Relaxed structures from a DFT study of the aqueous cleavage of the Ge-O bond of GeF3-OSi(OH)3 (a cluster model of a silicate of Ge) by H3PO4; 3 further explicit waters

They can include metastable forms and fragments. Learned potentials proposed many of the starting structures.

The reactants' complex (3 F, 1 Ge, 12 H, 11 O, 1 P and 1 Si atoms, singlet), relaxed in B3LYP-D4 in a continuum of water:
29
pbc="F F F"
O -2.695 -1.033 0.854
Si -2.118 0.382 0.312
O -1.189 1.173 1.394
O -3.324 1.412 -0.038
O -1.213 0.027 -1.03
Ge -0.444 0.687 -2.413
F -1.561 0.556 -3.744
F 0.899 -0.232 -2.987
F -0.071 2.376 -2.423
O 1.074 -0.257 1.612
P 2.023 -0.032 0.483
O 1.535 1.075 -0.525
O 2.346 -1.271 -0.388
O 3.404 0.446 1.088
O 0.461 -2.864 -0.933
O 0.574 3.186 0.558
O -0.534 -2.497 1.571
H -2.014 -1.685 1.165
H -0.346 0.699 1.623
H -4.042 1.137 -0.628
H -0.177 -2.46 -1.543
H 1.228 1.956 -0.089
H 1.559 -1.902 -0.654
H 0.123 -1.787 1.765
H 0.003 -2.884 -0.056
H 1.092 3.525 1.306
H -0.196 2.729 0.96
H 4.104 0.656 0.443
H -0.5 -3.121 2.313

The products' complex (3 F, 1 Ge, 12 H, 11 O, 1 P and 1 Si atoms, singlet), relaxed in B3LYP-D4 in a continuum of water:
29
pbc="F F F"
O 1.963 -2.5 -0.081
Si 0.394 -2.756 -0.414
O -0.089 -2.041 -1.831
O 0.199 -4.364 -0.641
O -0.605 -2.211 0.74
Ge 1.676 1.182 1.316
F 1.147 0.711 -0.369
F 2.208 1.685 2.971
F 2.34 2.678 0.644
O -1.953 0.142 0.614
P -1.469 1.396 1.266
O -1.526 2.651 0.333
O -2.423 1.737 2.468
O -0.049 1.283 1.886
O -1.802 -0.099 -1.938
O -0.422 2.106 -2.009
O 2.601 -0.343 1.387
H 2.213 -1.701 0.449
H 0.429 -2.192 -2.637
H 0.691 -4.979 -0.078
H -1.046 -1.328 0.704
H -1.133 2.549 -0.588
H -1.987 -0.001 -0.938
H -1.3 0.747 -2.169
H -1.133 -0.864 -1.989
H 0.427 1.763 -1.658
H -0.218 2.736 -2.719
H 3.025 -0.474 2.251
H -2.158 2.488 3.03

An intermediate (3 F, 1 Ge, 12 H, 11 O, 1 P and 1 Si atoms, singlet), relaxed in B3LYP-D4 in a continuum of water:
29
pbc="F F F"
O -2.006 1.015 -0.212
Si -1.498 1.026 1.356
O -0.379 2.23 1.453
O -2.7 1.467 2.377
O -0.965 -0.442 1.728
Ge 0.538 -1.416 1.396
F 1.955 -2.459 0.829
F 1.622 -0.455 2.466
F 0.175 -2.623 2.682
O 3.07 -1.094 -1.168
P 1.752 -0.26 -1.347
O 2.185 1.146 -1.768
O 0.953 -0.942 -2.499
O 0.929 -0.228 -0.072
O -1.536 -1.108 -1.793
O 1.315 3.065 -0.505
O -0.562 -2.56 0.163
H -2.477 1.786 -0.563
H -0.027 2.475 2.323
H -3.377 0.814 2.61
H 2.939 -1.82 -0.511
H 1.79 1.995 -1.212
H -1.815 -0.286 -1.311
H -2.27 -1.384 -2.363
H -0.05 -0.984 -2.346
H 0.803 3.651 -1.085
H 0.685 2.76 0.198
H -0.995 -2.072 -0.605
H -0.053 -3.296 -0.22

An intermediate (3 F, 1 Ge, 12 H, 11 O, 1 P and 1 Si atoms, singlet), relaxed in B3LYP-D4 in a continuum of water:
29
pbc="F F F"
O -2.02 -0.692 1.58
Si -2.305 0.645 0.702
O -1.377 1.904 1.189
O -3.848 1.108 0.935
O -2.043 0.37 -0.896
Ge -0.909 -0.334 -2.015
F -0.404 -2.008 -1.869
F -2.083 -0.703 -3.295
F 0.041 0.718 -3.039
O 0.404 -1.784 1.066
P 1.406 -0.874 0.462
O 0.644 0.042 -0.658
O 2.61 -1.536 -0.251
O 2.08 0.154 1.402
O 2.165 -3.171 -2.151
O 0.812 2.541 -0.44
O 0.604 1.379 3.043
H -1.152 -1.154 1.454
H -0.715 2.283 0.57
H -4.552 0.445 0.883
H 1.218 -3.032 -2.331
H 0.842 1.066 -0.608
H 2.428 -2.226 -0.996
H 0.304 0.807 3.766
H 2.242 -4.103 -1.889
H 0.766 3.034 -1.276
H 1.575 2.9 0.044
H 1.471 0.635 2.099
H -0.203 1.588 2.516

The products' complex (3 F, 1 Ge, 12 H, 11 O, 1 P and 1 Si atoms, singlet), relaxed in B3LYP-D4 in a continuum of water:
29
pbc="F F F"
O 3.935 -1.817 -1.348
Si 2.486 -1.477 -0.661
O 1.637 -2.852 -0.902
O 2.766 -1.155 0.919
O 1.759 -0.222 -1.405
Ge -1.88 -1.104 -0.678
F -1.122 -2.689 -1.07
F -3.408 -1.876 -0.312
F -1.423 -0.485 -2.252
O 0.564 -0.977 2.656
P -0.765 -0.267 2.125
O -1.969 -0.564 2.919
O -0.481 1.266 2.039
O -0.741 -0.831 0.662
O 0.832 1.966 -0.064
O -2.814 0.596 -0.483
O -1.531 2.683 -1.261
H 4.644 -1.162 -1.272
H 0.663 -2.803 -0.958
H 2.01 -1.082 1.536
H 0.795 -0.783 3.582
H 1.453 0.561 -0.887
H 0.11 1.567 1.264
H 0.078 2.322 -0.593
H 1.474 2.688 0.018
H -1.567 2.759 -2.23
H -3.293 0.77 0.348
H -1.894 3.518 -0.921
H -2.318 1.449 -0.766

An intermediate (3 F, 1 Ge, 12 H, 11 O, 1 P and 1 Si atoms, singlet), relaxed in B3LYP-D4 in a continuum of water:
29
pbc="F F F"
O -1.687 -0.111 1.505
Si -2.056 -1.402 0.54
O -2.861 -2.476 1.462
O -3.01 -0.977 -0.706
O -0.625 -1.998 0.062
Ge 0.967 -1.498 -0.517
F 1.75 -1.811 1.105
F 2.082 -2.684 -1.198
F 0.374 -1.218 -2.23
O 0.674 1.001 1.873
P 1.452 1.433 0.58
O 0.944 2.694 -0.044
O 2.924 1.63 1.034
O 1.372 0.265 -0.455
O 3.966 -0.5 2.003
O -1.218 2.747 -1.274
O -1.606 0.554 -2.512
H -2.404 0.452 1.837
H -3.301 -3.232 1.044
H -2.619 -0.414 -1.415
H -0.244 0.613 1.746
H -0.815 -0.033 -2.549
H 3.389 0.801 1.43
H 3.279 -1.141 1.716
H 4.778 -0.767 1.543
H -1.938 2.829 -0.623
H -0.3 2.717 -0.745
H -1.911 0.668 -3.427
H -1.356 1.858 -1.783

An intermediate (3 F, 1 Ge, 12 H, 11 O, 1 P and 1 Si atoms, singlet), relaxed in B3LYP-D4 in a continuum of water:
29
pbc="F F F"
O -2.812 -0.78 -0.892
Si -2.009 -1.397 0.373
O -1.787 -0.31 1.597
O -2.885 -2.614 1.011
O -0.514 -1.895 -0.01
Ge 0.996 -1.479 -0.804
F 2.449 -1.709 0.194
F 1.269 -3.12 -1.482
F 0.897 -0.86 -2.471
O 0.597 0.565 2.177
P 1.187 1.256 0.906
O 0.522 2.613 0.623
O 2.656 1.586 1.227
O 0.995 0.352 -0.316
O 4.182 -0.321 1.87
O -1.558 2.676 -0.733
O -1.414 0.742 -2.637
H -2.335 -0.223 -1.56
H -2.541 0.18 1.961
H -3.242 -3.299 0.426
H -0.343 0.218 2.055
H -0.554 0.296 -2.763
H 3.301 0.818 1.505
H 3.812 -1.029 1.308
H 5.092 -0.191 1.557
H -0.374 2.623 0.049
H -2.315 2.403 -0.19
H -1.773 0.896 -3.524
H -1.497 2.003 -1.457

An intermediate (3 F, 1 Ge, 12 H, 11 O, 1 P and 1 Si atoms, singlet), relaxed in B3LYP-D4 in a continuum of water:
29
pbc="F F F"
O 0.116 2.881 0.011
Si 1.298 1.869 0.396
O 1.219 1.248 1.915
O 2.667 2.685 0.092
O 1.333 0.453 -0.51
Ge 0.229 -1.175 -0.348
F -0.758 -2.671 -0.115
F -0.319 -0.968 -2.062
F 1.668 -2.121 -0.831
O -3.574 -0.028 0.778
P -2.432 0.566 -0.107
O -2.403 2.049 0.003
O -2.734 0.051 -1.577
O -1.087 -0.071 0.339
O -3.345 -2.609 0.878
O 0.823 -1.318 1.537
O 3.068 0.283 -2.298
H -0.846 2.608 0.027
H 0.909 1.78 2.664
H 3.525 2.308 0.338
H -3.551 -1.047 0.851
H 2.073 0.383 -1.264
H -1.938 -0.281 -2.052
H -2.421 -2.725 0.57
H -3.359 -2.963 1.781
H 3.896 -0.085 -1.946
H 1.632 -1.85 1.651
H 3.306 1.159 -2.644
H 1.004 -0.411 1.923

An intermediate (3 F, 1 Ge, 12 H, 11 O, 1 P and 1 Si atoms, singlet), relaxed in B3LYP-D4 in a continuum of water:
29
pbc="F F F"
O 2.564 -2.382 -0.385
Si 0.955 -2.355 -0.238
O 0.144 -2.148 -1.654
O 0.383 -3.735 0.398
O 0.55 -1.018 0.658
Ge 1.567 0.81 1.137
F 3.134 -0.078 0.75
F 1.606 0.094 2.789
F 2.429 2.293 1.676
O -1.876 -0.13 0.902
P -1.61 1.288 1.332
O -2.194 2.351 0.334
O -2.382 1.551 2.677
O -0.118 1.576 1.535
O -1.907 -0.486 -1.704
O -0.855 1.822 -1.904
O 1.379 1.295 -0.616
H 3.033 -1.58 -0.059
H 0.102 -2.87 -2.302
H 0.831 -4.139 1.157
H -0.436 -0.835 0.795
H -1.761 2.317 -0.571
H -2.077 -0.412 -0.711
H -1.506 0.434 -1.944
H -1.155 -1.15 -1.787
H 0.054 1.674 -1.504
H -0.751 2.353 -2.709
H 2.155 1.029 -1.134
H -2.258 2.428 3.083

An intermediate (3 F, 1 Ge, 12 H, 11 O, 1 P and 1 Si atoms, singlet), relaxed in B3LYP-D4 in a continuum of water:
29
pbc="F F F"
O 0.003 -0.327 -2.49
Si -0.217 1.067 -1.689
O 0.011 2.192 -2.834
O -1.684 1.17 -0.976
O 0.902 1.283 -0.465
Ge 0.895 0.502 1.369
F 2.501 -0.224 0.977
F -0.782 1.217 1.557
F 1.655 2.025 1.956
O 0.027 -0.993 0.467
P -0.725 -2.218 0.977
O -0.275 -3.487 0.165
O -2.242 -2.148 0.782
O -0.427 -2.439 2.481
O 0.767 -0.308 3.031
O 3.012 2.511 -1.068
O -3.243 -1.066 -1.206
H 0.027 -1.141 -1.965
H -0.195 3.12 -2.648
H -1.658 1.272 0.001
H 1.794 1.779 -0.701
H 0.681 -3.676 0.171
H -2.674 -1.7 -0.088
H 0.079 -1.611 2.874
H 1.646 -0.459 3.414
H 3.482 2.805 -0.271
H 3.64 1.934 -1.534
H -4.19 -0.899 -1.071
H -2.806 -0.181 -1.218
